DFT results

Formula, Case, Theory, Remark, Result
polar o-phase of Hf0.5Zr0.5O2 (Pca2₁), "(111) film at 0% biaxial strain, one quasi-random Hf16Zr16O64 cell, single domain, axis 1 the long one and 3 along the polarization as counted from fluorite", DFT-LDA, not checked against measurements, elastic constant C11 419 GPa; elastic constant C22 407 GPa; elastic constant C33 388 GPa; elastic constant C23 137 GPa; elastic constant C13 133 GPa; elastic constant C12 171 GPa
wurtzite AlN with 50% Sc on the cation sublattice, "(0001) film at -2% biaxial strain, one quasi-random Al24Sc24N48 cell, single domain", r²SCAN+rVV10, not checked against measurements, elastic constant C11 293 GPa; elastic constant C12 164 GPa; elastic constant C13 143 GPa; elastic constant C33 163 GPa; elastic constant C44 97 GPa